We ran r2SCAN+rVV10 on an orthorhombic (Pca2_1) Hf0.5Zr0.5O2(001) ferroelectric capacitor with Zr-terminated ZrB2(0001) electrodes at zero bias (8 cation planes thick, ordered alloy, AlB2-type ZrB2 strained to fit the film, abrupt single-domain model, polarization counted from cubic fluorite, polarized from bottom to top, with one O moved from the film's outermost layer into the electrode at the bottom interface, one per 79 Å², neutral cell, planes counted from the interface that the polarization points away from) (remark: not checked against measurements; the film became distorted at an interface) and found that its out-of-plane polar cation–anion displacement in cation layer 2 is 0.24 Å, its out-of-plane polar cation–anion displacement in cation layer 3 is 0.26 Å, its out-of-plane polar cation–anion displacement in cation layer 4 is 0.26 Å, its out-of-plane polar cation–anion displacement in cation layer 5 is 0.26 Å, its out-of-plane polar cation–anion displacement in cation layer 6 is 0.26 Å and its out-of-plane polar cation–anion displacement in cation layer 7 is 0.17 Å. When the Mo/o-Hf0.5Zr0.5O2/Mo stack in short circuit ((001)-oriented Pca2_1 film, (110)-oriented metal) (8 cation planes thick, ordered alloy, bcc Mo strained to fit the film, abrupt single-domain model, polarization counted from cubic fluorite, with Ru in place of the metal of the electrode's first plane at its top interface, polarized away from the top interface, planes counted from the interface that the polarization points away from) is calculated with r2SCAN+rVV10 (remark: not checked against measurements), the out-of-plane polar cation–anion displacement in cation layer 2 is 0.26 Å, the out-of-plane polar cation–anion displacement in cation layer 3 is 0.27 Å, the out-of-plane polar cation–anion displacement in cation layer 4 is 0.27 Å, the out-of-plane polar cation–anion displacement in cation layer 5 is 0.27 Å, the out-of-plane polar cation–anion displacement in cation layer 6 is 0.28 Å and the out-of-plane polar cation–anion displacement in cation layer 7 is 0.27 Å.